CuBi2CrO6 in C2/m by optB88-vdW -> magnetic moment per atom 0.23 Bohr magnetons per atom
PbLaZnNbO6 in R3 by DFT (PBEsol) -> atomic volume 12.9 Å3/atom
ordered Sn0.1Ge0.9 in I-4m2 by MACE-MPA-0 (machine-learned potential) -> elastic constant C44 42.14 GPa, isotropic Poisson ratio (VRH) 0.282, H_V (empirical estimate) 5.151 GPa, polycrystalline longitudinal elastic wave velocity v_l 4.629 km/s, polycrystalline transverse sound velocity 2.549 km/s, Debye temperature from elastic constants 291.5 K
LiHgBr3 in C2/m, +1% biaxial strain in the (001) plane, other dimensions held by r2SCAN+D3(BJ) -> lowest q = 0 optical phonon frequency ν_opt (minus sign if imaginary) 11.37 cm-1
ZrTiMo in I4mm by r2SCAN-L -> atomic volume 18.5 Å3/atom
Mg5ZnS2Te4 in P3m1, +2.4% biaxial strain in the (0001) plane by HSE06 hybrid DFT -> unit-cell edge length a 4.439 Å, lattice parameter c 21.07 Å, ρ_calc 3.517 g/cm^3, mean NN distance 2.611 Å, shortest S nearest-neighbour distance 2.348 Å, maximum first-shell bond length around sulfur 2.629 Å
CsRb2KF4 in Imm2 by DFT (PBEsol) -> heat of formation -2.58 eV atom⁻¹
Hg2CdSTe2 in Cm by r2SCAN meta-GGA -> ρ_calc 6.932 g/cm^3, mean NN distance 2.653 Å, unit-cell edge length a 14.91 Å, unit-cell edge length b 4.503 Å, lattice parameter c 6.302 Å, β (conventional cell) 115.0 deg
PbSbO2I in P21/m by r2SCAN+rVV10 -> m_e* 0.79 m_0
BeCdZn2Te4 in R3m by DFT (PBEsol) -> atomic volume 27.9 Å3/atom
MoS3 in Imma by r2SCAN-L -> DOS near E_F (about ±0.2 eV) 0.703 states/eV per atom
Rb2SiF2Cl4 in C2/m by AM05 (remark: without LO-TO splitting) -> highest phonon wavenumber at q = 0 (without LO–TO splitting) 788 cm-1